Calculated properties

compound & space group & case & method & remark & lowest eigenvalue of the elastic dipole tensor (positive for lattice expansion) [eV] & median of the three elastic dipole tensor eigenvalues (positive when the crystal tends to expand) [eV] & largest eigenvalue of the defect force-dipole tensor (positive when the defect expands the lattice) [eV] \\
\hline
Ta & No. 229 & Zr–vacancy pair, at the global minimum of its migration energy profile & DFT-PBEsol & this method missed its lab check & -9.4 & -3.7 & -3.7 \\